1. freestanding ZrO2 membrane with (001) faces and 6 cation layers, derived from the tetragonal P42/nmc polymorph, planes indexed using lattice constants 3.6, 3.6, 5.2 Å, after adsorption of 3 H2O on each face of the 26 Å² cell: r2SCAN+rVV10 (remark: not checked against measurements; the film left that phase as it relaxed, and what it became depends on the search; some molecules are loosely bound and turn easily; sensitive to the arrangement of H; the k-mesh can miss a band edge) ionization energy (IE) on the side with the higher vacuum energy 5.59 eV, E_vac − E_VBM at the surface with the lower E_vac 5.39 eV, electron affinity (E_vac − EC), higher-E_vac face 1.18 eV, electron affinity of the surface with the lower vacuum level 0.99 eV, theoretical Eg (counting any surface states) 4.4 eV
2. the reaction CH3* → CH2* + H* on Ru(0001) precovered with 6.9 CH3 per nm², 1.02 nm² cell: r2SCAN+rVV10//rev-vdW-DF2 (remark: not checked against measurements) ΔE_rxn (species adsorbed separately) 0.12 eV